First-principles data

compound, space group, case, functional, remark, result
WSi2, I4/mmm, "Si migration by the vacancy mechanism, self-diffusion, rich limits set by the pure elements or spontaneous vacancies, ignoring other compounds", optB86b-vdW on r²SCAN geometries, the same calculation in r2SCAN missed its lab check; may not be converged with the cell's size; diffusion in real samples may be far faster, Q with thermal equilibrium vacancies (W-rich limit) 2.09 eV; Q with thermal equilibrium vacancies (Si-rich limit) 2.55 eV
CoSi2 (cobalt disilicide), Fm-3m, "sodium diffusion by exchange with a vacancy, on Si's site, paired with a vacancy of Si, rich limits set by the pure elements or spontaneous vacancies, ignoring other compounds", PBEsol on r²SCAN geometries, the same calculation in r2SCAN missed its lab check; diffusion in real samples may be far faster, Q with thermal equilibrium vacancies (Co-rich limit) 2.27 eV; Q with thermal equilibrium vacancies (Si-rich limit) 3.14 eV
Al3Sc, Pm-3m, "Ta migration by the vacancy mechanism, on Al's site, paired with a vacancy of Al, rich limits set by the pure elements or spontaneous vacancies, ignoring other compounds", r²SCAN, this method missed its lab check; sensitive to the numerical settings; diffusion in real samples may be far faster, Q with thermal equilibrium vacancies (Al-rich limit) 2.96 eV; Q with thermal equilibrium vacancies (Sc-rich limit) 2.31 eV
Cu, Fm-3m, "Ni migration by the vacancy mechanism, on Cu's site, paired with a vacancy of Cu", optB86b-vdW on r²SCAN geometries, the same calculation in r2SCAN missed its lab check on differences between solutes, "Ea for diffusion, equilibrium cv 2.20 eV; activation energy of diffusion at a fixed vacancy concentration 1.06 eV"